Relaxed structures from a DFT study of interstitial Cu at the P core of the 30° Shockley partial in InP (F-43m)

They can include metastable forms and reference structures, such as a clean host or a free molecule. Learned potentials proposed many of the starting structures, and made any amorphous part.

The defect in the dipole's cell (CuIn288P288, net moment 1 μB), relaxed in r2SCAN:
577
Lattice="22.3452 -20.4671 0.9988 21.172 20.4671 -0.9253 0 0 16.707" pbc="T T T"
P 13.016 9.797 -0.407
In 27.554 7.224 -0.254
P 27.52 9.78 -0.253
In 15.447 10.636 -0.275
In 29.913 10.658 -0.337
P 17.903 6.388 -0.23
P 25.148 6.376 -0.195
In 20.322 7.228 -0.193
P 20.293 9.785 -0.206
In 22.707 10.633 -0.2
P 15.471 13.196 -0.247
P 22.71 13.191 -0.157
In 17.896 14.044 -0.168
In 25.118 14.047 -0.19
In 25.222 3.82 -0.136
P 17.965 16.601 -0.073
P 25.153 16.604 -0.102
In 15.81 0.425 0.018
In 22.942 0.415 0.019
In 20.389 17.466 -0.049
P 13.46 -0.453 0.072
In 27.998 -2.977 0.232
In 13.513 -3.003 0.277
P 30.534 -7.221 0.39
P 32.977 -3.737 0.368
In 11.175 -6.514 0.485
In 32.956 -6.314 0.483
P 11.186 -4.001 0.495
P 8.742 -7.269 0.628
In 6.373 -2.967 0.756
In 35.418 -2.924 0.851
P 6.454 -0.402 0.94
In 4.094 0.428 1.014
P 42.955 -0.441 1.108
In 40.562 0.423 1.173
P 35.617 -0.394 1.284
P 4.379 2.98 1.27
P 6.955 6.35 1.37
In 6.827 3.712 1.461
In 35.924 3.887 1.522
P 35.968 6.438 1.56
In 9.398 7.215 1.623
P 11.906 2.909 1.738
P 33.52 3.129 1.691
In 31.148 7.292 1.705
P 31.132 9.837 1.733
In 11.81 10.679 1.664
P 9.906 -0.625 1.769
In 14.312 3.818 1.842
P 14.254 6.38 1.762
P 28.765 6.388 1.828
In 16.678 7.228 1.849
P 16.66 9.786 1.824
In 26.316 10.628 1.842
P 19.187 2.975 1.949
In 28.828 3.828 1.888
P 21.529 6.376 1.903
In 23.941 7.223 1.893
P 23.908 9.779 1.886
In 19.081 10.633 1.881
P 19.096 13.191 1.923
P 26.308 13.182 1.884
In 21.511 14.043 1.94
P 31.263 -0.453 1.978
P 26.43 2.97 1.956
In 21.599 3.82 1.966
P 21.566 16.601 2.036
In 23.98 17.463 2.01
P 24.178 -0.441 2.104
In 12.191 0.37 2.125
In 19.337 0.424 2.12
In 26.577 0.417 2.068
P 16.938 -0.426 2.161
P 19.527 -17.483 2.301
In 21.932 -16.622 2.256
P 21.995 -14.063 2.339
In 21.993 -6.389 2.336
P 21.93 -3.836 2.255
In 17.089 -2.979 2.287
In 24.341 -2.991 2.265
In 33.506 0.663 2.334
In 17.196 -13.19 2.4
In 24.399 -13.203 2.352
P 17.202 -10.637 2.425
P 24.443 -10.647 2.371
In 19.607 -9.79 2.375
In 26.857 -9.792 2.426
P 19.584 -7.236 2.352
P 26.857 -7.239 2.383
In 14.747 -6.391 2.439
P 14.695 -3.836 2.385
P 29.234 -3.837 2.353
In 31.654 -2.948 2.393
In 29.282 -6.391 2.459
In 9.953 -3.051 2.528
P 31.738 -10.681 2.562
In 12.374 -9.808 2.563
P 12.354 -7.26 2.6
P 34.167 -7.215 2.599
In 7.535 -6.426 2.725
In 36.603 -6.396 2.829
P 7.555 -3.881 2.799
P 36.659 -3.838 2.922
In 39.106 -3.008 3.022
In 7.894 0.367 2.983
P 2.966 -0.443 3.116
P 39.367 -0.459 3.243
In 0.58 0.428 3.167
In 36.976 0.374 3.353
P 8.148 2.907 3.477
P 37.097 2.958 3.573
P 10.597 6.314 3.734
In 34.773 7.272 3.665
In 10.607 3.729 3.755
In 32.379 3.989 3.807
P 32.345 6.517 3.797
In 13.017 7.217 3.832
P 13.013 9.79 3.772
In 29.928 10.659 3.835
P 17.893 6.374 3.95
In 27.559 7.237 3.918
P 27.527 9.791 3.921
In 15.44 10.639 3.902
P 15.458 13.202 3.93
P 15.535 2.967 3.968
P 30.037 2.968 3.964
In 17.959 3.816 4.023
In 25.221 3.822 4.036
P 25.155 6.378 3.979
In 20.313 7.221 3.986
P 20.29 9.779 3.971
In 22.704 10.63 3.977
P 22.714 13.189 4.019
In 17.885 14.042 4.013
In 25.124 14.044 3.986
In 30.123 0.39 4.105
P 22.819 2.969 4.06
P 17.943 16.599 4.117
P 25.178 16.605 4.076
In 20.364 17.462 4.133
P 27.734 -0.451 4.194
P 20.582 -0.437 4.193
In 15.667 0.417 4.223
In 22.975 0.418 4.181
P 23.116 -17.479 4.347
In 20.717 -2.988 4.337
P 13.238 -0.439 4.342
In 18.314 -16.629 4.399
In 25.531 -16.624 4.366
P 25.626 -14.064 4.427
In 20.79 -13.208 4.435
P 23.209 -7.242 4.431
In 18.375 -6.392 4.443
P 18.316 -3.84 4.366
P 25.566 -3.845 4.373
In 27.985 -2.992 4.416
P 18.386 -14.066 4.475
In 28.044 -13.221 4.494
P 28.102 -10.659 4.504
P 20.813 -10.649 4.461
In 15.999 -9.795 4.523
In 23.223 -9.797 4.458
P 15.974 -7.244 4.508
In 25.626 -6.398 4.462
P 32.99 -3.728 4.542
In 13.475 -2.988 4.467
P 13.601 -10.652 4.618
In 30.528 -9.792 4.63
P 30.536 -7.222 4.566
In 11.123 -6.371 4.677
In 32.957 -6.31 4.658
P 11.069 -3.793 4.702
P 8.736 -7.258 4.801
In 6.421 -3.013 4.928
In 35.456 -2.968 5.022
P 6.652 -0.451 5.083
In 33.592 0.655 5.132
In 4.242 0.423 5.176
P 42.876 -0.444 5.3
In 40.487 0.426 5.377
P 4.432 2.983 5.432
P 35.837 -0.471 5.486
In 6.87 3.821 5.512
P 6.936 6.384 5.58
In 35.95 3.895 5.678
P 35.977 6.443 5.741
In 9.372 7.211 5.786
In 11.802 10.678 5.838
P 11.845 2.886 5.928
P 33.563 3.105 5.864
P 14.235 6.358 5.943
In 31.14 7.298 5.904
P 31.13 9.84 5.916
In 14.28 3.79 6.028
In 28.817 3.832 6.03
P 28.759 6.39 6.001
In 16.664 7.215 6.024
P 16.653 9.776 5.997
In 26.315 10.619 6.019
P 19.198 2.974 6.122
P 26.421 2.969 6.129
In 21.608 3.82 6.141
P 21.532 6.375 6.077
In 23.944 7.22 6.067
P 23.906 9.775 6.062
In 19.076 10.625 6.056
P 19.094 13.183 6.095
P 26.302 13.172 6.065
In 21.509 14.04 6.112
P 31.469 -0.381 6.181
P 21.566 16.598 6.203
In 23.975 17.47 6.171
P 16.981 -0.439 6.266
P 24.153 -0.447 6.293
In 19.371 0.423 6.259
In 26.541 0.416 6.268
In 21.911 -16.617 6.44
P 21.927 -3.84 6.439
In 17.106 -2.991 6.445
In 24.339 -2.995 6.447
P 19.505 -17.481 6.481
P 22.003 -14.058 6.514
In 24.417 -13.199 6.522
P 24.45 -10.643 6.545
P 19.583 -7.237 6.535
In 21.993 -6.393 6.516
P 14.717 -3.862 6.523
P 29.26 -3.815 6.527
In 12.099 0.386 6.522
In 17.204 -13.188 6.576
P 17.204 -10.635 6.607
In 19.61 -9.791 6.555
In 26.873 -9.805 6.591
P 26.871 -7.244 6.555
In 14.761 -6.415 6.6
In 29.292 -6.376 6.633
In 31.682 -2.904 6.568
P 31.733 -10.683 6.735
In 12.379 -9.832 6.706
P 12.368 -7.288 6.702
P 34.163 -7.216 6.775
In 7.533 -6.456 6.912
In 9.932 -3.111 6.913
In 36.598 -6.401 7.018
P 7.531 -3.911 7.012
P 36.644 -3.844 7.129
In 39.083 -2.994 7.211
P 2.97 -0.433 7.224
In 0.584 0.433 7.298
In 7.665 0.43 7.267
P 39.303 -0.442 7.465
In 36.912 0.454 7.607
P 8.094 2.955 7.606
P 9.929 -0.634 7.736
P 37.094 3.009 7.764
In 34.762 7.276 7.843
In 10.568 3.741 7.946
P 10.576 6.322 7.905
P 13.009 9.79 7.946
In 32.364 3.904 7.956
P 32.353 6.457 7.964
In 13.002 7.217 8.007
In 29.913 10.643 8.018
P 15.564 2.973 8.136
P 29.999 3.001 8.13
P 17.901 6.387 8.123
In 27.554 7.219 8.1
P 20.289 9.782 8.148
P 27.518 9.775 8.101
In 15.44 10.631 8.078
P 15.467 13.192 8.106
In 30.177 0.454 8.21
P 22.819 2.967 8.241
In 17.977 3.834 8.193
In 25.224 3.819 8.217
P 25.148 6.374 8.158
In 20.321 7.226 8.16
In 22.703 10.627 8.154
P 22.702 13.184 8.196
In 17.891 14.04 8.185
In 25.11 14.031 8.162
P 25.13 16.587 8.249
P 27.785 -0.436 8.341
P 17.958 16.597 8.281
In 20.379 17.464 8.306
P 13.526 -0.486 8.45
P 20.551 -0.434 8.379
In 15.864 0.436 8.367
In 22.951 0.415 8.369
P 23.127 -17.476 8.512
In 25.547 -16.616 8.512
P 18.304 -3.836 8.548
P 25.579 -3.843 8.547
In 20.707 -2.985 8.515
In 18.321 -16.617 8.586
P 25.633 -14.057 8.605
In 20.798 -13.203 8.61
P 20.82 -10.646 8.638
In 23.232 -9.797 8.633
P 23.218 -7.241 8.608
In 18.366 -6.391 8.622
In 25.636 -6.4 8.632
In 13.555 -3.041 8.633
In 27.997 -2.979 8.585
P 18.393 -14.057 8.654
In 28.059 -13.217 8.668
P 28.096 -10.655 8.691
In 15.987 -9.798 8.702
P 15.962 -7.243 8.692
P 30.531 -7.224 8.743
P 32.976 -3.739 8.721
P 13.58 -10.637 8.801
In 30.522 -9.795 8.802
In 11.183 -6.572 8.838
In 32.952 -6.316 8.835
P 11.233 -4.056 8.845
P 8.742 -7.284 8.982
In 6.35 -3.016 9.104
In 35.416 -2.925 9.205
P 6.386 -0.452 9.264
In 4.053 0.46 9.366
P 42.937 -0.444 9.467
In 40.549 0.425 9.529
P 35.617 -0.394 9.638
P 4.404 2.999 9.609
In 6.856 3.824 9.668
P 6.927 6.384 9.782
In 35.924 3.886 9.877
P 35.969 6.437 9.916
P 9.989 -0.644 9.982
P 33.52 3.128 10.046
In 9.367 7.214 9.966
In 11.802 10.678 10.014
P 11.904 2.923 10.067
P 14.253 6.384 10.11
In 31.148 7.289 10.06
P 31.133 9.834 10.09
In 14.318 3.825 10.193
In 28.828 3.827 10.243
P 28.765 6.387 10.183
In 16.679 7.23 10.201
In 23.944 7.225 10.247
P 16.66 9.787 10.176
P 23.91 9.781 10.239
In 19.081 10.633 10.235
In 26.319 10.628 10.196
P 26.312 13.184 10.235
P 31.262 -0.453 10.332
P 19.195 2.977 10.3
P 26.43 2.969 10.31
In 21.606 3.824 10.318
P 21.533 6.379 10.255
P 19.094 13.19 10.276
In 21.509 14.042 10.294
In 26.578 0.416 10.422
P 21.561 16.599 10.389
In 23.972 17.459 10.361
P 16.974 -0.43 10.506
P 24.179 -0.442 10.458
In 12.266 0.404 10.456
In 19.366 0.427 10.47
In 21.922 -16.618 10.609
P 21.931 -3.837 10.611
In 17.11 -2.984 10.639
In 24.343 -2.992 10.617
P 19.519 -17.483 10.657
P 22.001 -14.06 10.692
In 24.413 -13.207 10.692
P 24.446 -10.65 10.726
In 19.608 -9.791 10.727
P 26.859 -7.25 10.738
P 19.585 -7.237 10.708
In 21.995 -6.39 10.688
P 14.722 -3.856 10.743
P 29.233 -3.838 10.708
In 31.652 -2.949 10.746
In 33.506 0.662 10.689
In 17.197 -13.191 10.752
P 17.203 -10.638 10.781
In 26.866 -9.808 10.77
In 14.759 -6.41 10.792
In 29.28 -6.393 10.811
In 9.977 -3.111 10.831
P 31.731 -10.68 10.911
In 12.38 -9.825 10.919
P 12.367 -7.279 10.958
P 34.165 -7.215 10.952
In 7.542 -6.433 11.08
P 7.567 -3.881 11.143
In 36.601 -6.397 11.182
In 7.842 0.4 11.178
P 36.656 -3.839 11.276
In 39.103 -3.009 11.377
P 2.947 -0.446 11.459
In 0.563 0.429 11.522
P 39.363 -0.46 11.602
In 36.974 0.374 11.71
P 8.183 2.914 11.711
P 37.095 2.958 11.93
In 34.774 7.273 12.022
In 10.639 3.739 12.11
P 10.6 6.321 12.069
P 13.015 9.794 12.121
In 32.38 3.989 12.162
P 32.345 6.517 12.152
In 13.022 7.223 12.182
In 29.929 10.665 12.191
P 15.546 2.975 12.315
P 30.037 2.969 12.318
P 17.9 6.38 12.301
P 25.156 6.381 12.333
In 20.319 7.226 12.338
In 27.561 7.24 12.273
P 20.294 9.784 12.324
P 27.529 9.796 12.277
In 15.442 10.642 12.254
In 22.709 10.635 12.331
P 15.46 13.204 12.283
In 25.131 14.051 12.339
P 22.82 2.971 12.415
In 17.968 3.823 12.374
In 25.222 3.824 12.39
P 22.72 13.194 12.371
In 17.886 14.043 12.367
P 25.19 16.614 12.42
P 27.733 -0.451 12.549
In 22.978 0.419 12.537
In 30.122 0.39 12.46
P 17.945 16.6 12.472
In 20.366 17.462 12.489
P 13.293 -0.441 12.64
P 20.584 -0.435 12.555
In 15.706 0.426 12.557
P 23.114 -17.478 12.695
In 25.53 -16.624 12.691
P 18.319 -3.838 12.728
P 25.565 -3.843 12.727
In 20.72 -2.986 12.693
In 18.312 -16.628 12.756
P 18.383 -14.065 12.829
P 25.608 -14.066 12.796
In 20.786 -13.206 12.783
In 28.016 -13.21 12.83
P 20.811 -10.648 12.816
In 23.221 -9.795 12.807
P 23.208 -7.24 12.785
In 18.377 -6.391 12.798
In 25.625 -6.396 12.809
In 13.487 -2.993 12.807
In 27.984 -2.991 12.77
P 28.097 -10.653 12.877
In 16 -9.795 12.88
P 15.976 -7.244 12.871
P 30.534 -7.222 12.919
P 32.989 -3.728 12.895
P 13.602 -10.652 12.981
In 30.527 -9.792 12.978
In 11.128 -6.366 13.019
In 32.956 -6.31 13.011
P 11.077 -3.787 13.026
P 8.74 -7.25 13.16
In 6.435 -3 13.274
In 35.456 -2.969 13.376
P 6.697 -0.429 13.353
In 4.259 0.403 13.493
In 33.591 0.655 13.487
P 42.878 -0.444 13.661
In 40.488 0.426 13.734
In 6.855 3.718 13.728
P 35.835 -0.472 13.842
P 4.415 2.965 13.768
P 6.955 6.364 13.949
In 35.95 3.896 14.034
P 35.976 6.444 14.097
In 9.41 7.225 14.13
P 33.564 3.105 14.219
In 11.812 10.683 14.19
P 11.876 2.907 14.261
P 14.25 6.371 14.291
In 31.141 7.304 14.258
P 16.66 9.785 14.349
P 31.13 9.846 14.271
In 14.3 3.805 14.38
In 28.816 3.834 14.384
P 21.534 6.378 14.431
P 28.76 6.393 14.356
In 16.675 7.225 14.376
In 23.945 7.225 14.421
P 23.911 9.781 14.415
In 19.082 10.631 14.41
In 26.319 10.63 14.374
P 19.101 13.189 14.448
P 26.31 13.185 14.419
P 31.469 -0.381 14.535
P 19.197 2.977 14.477
P 26.421 2.971 14.483
In 21.608 3.823 14.495
In 21.516 14.044 14.466
In 23.99 17.468 14.524
P 16.97 -0.431 14.629
In 19.362 0.426 14.618
In 26.54 0.418 14.623
P 21.577 16.602 14.555
P 24.151 -0.444 14.651
In 12.059 0.374 14.75
P 19.509 -17.482 14.835
In 21.917 -16.619 14.793
P 21.926 -3.837 14.797
In 17.095 -2.984 14.8
In 24.337 -2.993 14.801
P 21.985 -14.06 14.869
In 17.203 -13.186 14.93
In 24.387 -13.192 14.87
P 24.442 -10.638 14.901
In 19.608 -9.788 14.909
In 26.857 -9.781 14.937
P 19.581 -7.234 14.893
P 26.866 -7.227 14.91
In 21.99 -6.39 14.87
P 14.704 -3.847 14.885
P 29.26 -3.814 14.881
In 31.682 -2.903 14.922
P 17.203 -10.633 14.965
In 14.755 -6.4 14.955
In 29.293 -6.374 14.986
P 31.74 -10.675 15.087
In 12.376 -9.813 15.062
P 12.36 -7.266 15.061
P 34.165 -7.213 15.129
In 9.938 -3.029 15.222
In 7.538 -6.426 15.269
In 36.601 -6.398 15.372
P 7.545 -3.879 15.362
P 36.647 -3.843 15.483
In 39.086 -2.994 15.565
P 3.005 -0.435 15.566
In 0.612 0.431 15.647
In 7.708 0.389 15.577
P 39.305 -0.442 15.821
P 9.996 -0.577 15.943
In 36.915 0.454 15.962
P 8.122 2.989 15.991
Cu 7.412 5.224 15.96
P 37.096 3.008 16.118
In 34.761 7.284 16.197
In 10.628 3.725 16.311
In 32.365 3.907 16.309
P 10.599 6.319 16.259
P 32.353 6.46 16.317
In 13.025 7.225 16.359
P 15.561 2.973 16.492
P 30 3.002 16.483
In 17.971 3.833 16.548
In 30.178 0.456 16.564
P 22.816 2.968 16.595
P 20.539 -0.432 16.74
P 27.785 -0.434 16.694
P 23.143 -17.475 16.863
In 18.325 -16.618 16.94
In 25.566 -16.619 16.868
P 18.293 -3.829 16.904
P 25.578 -3.836 16.901
In 20.699 -2.983 16.871
P 18.388 -14.058 17.009
P 25.597 -14.057 16.955
In 20.79 -13.202 16.967
In 27.967 -13.132 17.015
P 20.817 -10.645 16.993
P 28.099 -10.606 17.042
In 23.225 -9.791 16.989
P 15.954 -7.233 17.049
P 23.215 -7.237 16.962
In 18.36 -6.385 16.977
In 25.631 -6.39 16.988
In 15.984 -9.788 17.057
P 13.577 -10.628 17.155
In 30.544 -9.789 17.16
